Nb/Ti(0001) (single adatom, B step, triangular microfacet) by GGA-PBEsol (remark: the same calculation in r2SCAN+rVV10 missed its lab check on barriers; the adatom is metastable, as it's lower once it enters or rearranges the surface; the program warned about an electronic state) → hopping barrier on the upper terrace 0.038 eV, hopping barrier along the step's foot 0.435 eV, Ehrlich-Schwoebel barrier by a hop (descent saddle less terrace saddle) 1.294 eV, Ehrlich-Schwoebel barrier by exchange (descent saddle less terrace saddle) 0.100 eV
Ru/Ag(111) (single adatom, B step, triangular microfacet) by r²SCAN+rVV10 (remark: this method missed its lab check on barriers; the adatom is metastable, as it's lower once it enters or rearranges the surface) → hopping barrier on the upper terrace 0.022 eV, hopping barrier along the step's foot 0.466 eV, barrier for descending the step by a hop, from its upper edge 0.609 eV, Ehrlich-Schwoebel barrier by a hop (descent saddle less terrace saddle) 0.591 eV, barrier for descending the step by exchange, from its upper edge 0.027 eV, Ehrlich-Schwoebel barrier by exchange (descent saddle less terrace saddle) 0.009 eV
a single Co adatom at an A step (with a square microfacet) of Au(111) by GGA-PBEsol (remark: the same calculation in r2SCAN+rVV10 missed its lab check on barriers) → hopping barrier on the upper terrace 0.110 eV, hopping barrier along the step's foot 0.713 eV, barrier for descending the step by a hop, from its upper edge 0.526 eV, Ehrlich-Schwoebel barrier by a hop (descent saddle less terrace saddle) 0.326 eV, barrier for descending the step by exchange, from its upper edge 0.087 eV, Ehrlich-Schwoebel barrier by exchange (descent saddle less terrace saddle) -0.113 eV
a single Ta adatom at an A step (with a square microfacet) of Pt(111) by r²SCAN+rVV10 (remark: this method missed its lab check on barriers; the adatom is metastable, as it's lower once it enters or rearranges the surface; the slab's magnetism may be an artefact) → hopping barrier on the upper terrace 0.128 eV, Ehrlich-Schwoebel barrier by a hop (descent saddle less terrace saddle) 1.148 eV, Ehrlich-Schwoebel barrier by exchange (descent saddle less terrace saddle) -0.214 eV
Ag/Re(0001) (single adatom, B step, triangular microfacet) by r²SCAN+rVV10 (remark: this method missed its lab check on barriers) → hopping barrier on the upper terrace 0.091 eV, hopping barrier along the step's foot 0.380 eV, barrier for descending the step by a hop, from its upper edge 0.309 eV, Ehrlich-Schwoebel barrier by a hop (descent saddle less terrace saddle) 0.275 eV
a single Cu adatom at an A step (with a square microfacet) of Zr(0001) by GGA-PBEsol (remark: the same calculation in r2SCAN+rVV10 missed its lab check on barriers) → hopping barrier on the upper terrace 0.095 eV, hopping barrier along the step's foot 0.403 eV, barrier for descending the step by a hop, from its upper edge 0.690 eV, Ehrlich-Schwoebel barrier by a hop (descent saddle less terrace saddle) 0.718 eV, barrier for descending the step by exchange, from its upper edge 0.209 eV, Ehrlich-Schwoebel barrier by exchange (descent saddle less terrace saddle) 0.237 eV